[r2SCAN+SOC] Zr4NbNi5Sn5 [R3m, #160], Sn-site Ge (site 5 of 5), 1 in 15 (remark: doubtful: it includes the strain energy of another functional's geometry): energy of substitution = -0.15 eV
[HSE06] MnCoGe [P63/mmc], Ru substituting for Co, 1 in 12 (remark: doubtful: it includes the strain energy of another functional's geometry): energy of substitution = -0.37 eV
[r²SCAN] SrAg8Ga4 [P-1, #2], Ag-site Li (10-fold site), 1 in 16: energy of substitution = -0.51 eV
[PET-OMat-S+D3(BJ) (machine-learned potential)] CsCdZn3As3 [Pmm2, #25], Zn-site Hg (site 2 of 3), 1 in 12: energy of substitution = 0.70 eV
[HSE06] Cu3NbSeTe3 [R3m, #160], Se-site Br, 1 in 4: energy of substitution = 1.52 eV
[r²SCAN] Ta2CoSi2 [C2/m, #12], Co-site Mn, 1 in 6: energy of substitution = 0.81 eV
[MACE-MPA-0 (machine-learned potential)] ordered W0.5Mo0.5S2, Mo-site Sc in a sheet, 1 in 6: energy of substitution = -0.55 eV
[PET-OMAD-S (machine-learned potential)] ordered Si0.5Ge0.5 [P1, #1], Si-site Bi (site 6 of 7), 1 in 14: energy of substitution = 1.30 eV
[optPBE-vdW] ordered In0.75Al0.25As0.5Sb0.5 [Cm, #8], Sb-site Ge (site 1 of 4), 1 in 8 (remark: doubtful: it includes the strain energy of another functional's geometry): energy of substitution = 0.65 eV
[r2SCAN+rVV10] delafossite PdCoO2 [R-3m, #166], Co-site Rh, 1 in 7: energy of substitution = 1.57 eV
[LDA] NiAl7 [Fm-3m], Zn substituting for Al (next to 12 Al), 1 in 28 (remark: doubtful: it includes the strain energy of another functional's geometry): energy of substitution = 0.20 eV
[rMS-RPBEl] Y2Rh3Ge [R-3m, #166], Y-site Ca, 1 in 8 (remark: doubtful: it includes the strain energy of another functional's geometry): energy of substitution = 0.98 eV
[vdW-DF2] A15 V3Pt, vanadium-site Pd, 1 in 24 (remark: doubtful: it includes the strain energy of another functional's geometry): energy of substitution = 0.38 eV
[rev-vdW-DF2] β-gallium(II) sulfide [P63/mmc, #194], Ga-site Re, 1 in 16: energy of substitution = 3.77 eV
[r²SCAN] CaPdZn2Ge [C2], Al substituting for Zn (5-fold site), 1 in 10: energy of substitution = -0.35 eV
[HSE06] ordered Cs0.2Rb0.8I [R-3m, #166], Rb-site Tl (site 2 of 2), 1 in 12: energy of substitution = 1.84 eV
[PBEsol] TiCoAs [Pnma], Zr substituting for Ti, 1 in 8: energy of substitution = -0.08 eV
[r²SCAN] wurtzite-stannite Ag2ZnSiS4, Si-site B, 1 in 4: energy of substitution = 1.78 eV
[PET-MAD-S 1.6 (machine-learned potential)] ordered Ga0.6Al0.4As [I-4m2, #119], Ga-site Ge (site 2 of 2), 1 in 9: energy of substitution = 0.99 eV
[PBEsol] PtPd9Zn2 [P4/mmm, #123], Pd-site Ag (site 1 of 4), 1 in 36: energy of substitution = 0.13 eV
[r2SCAN+rVV10] MnPt2Ag [P2/m, #10], Pt-site Cu, 1 in 16 (remark: doubtful: it includes the strain energy of another functional's geometry): energy of substitution = 0.57 eV
[r²SCAN] Pt8Al2Si [P-1, #2], Pt-site Ag (10-fold site), 1 in 24: energy of substitution = 0.44 eV
[HSE06] ZnSiN2 [I-42d], Li substituting for Zn, 1 in 8 (remark: doubtful: it includes the strain energy of another functional's geometry): energy of substitution = 1.57 eV
[HSE06] SrCuGe [P4/nmm], Ni substituting for Cu, 1 in 8 (remark: doubtful: it includes the strain energy of another functional's geometry): energy of substitution = -0.05 eV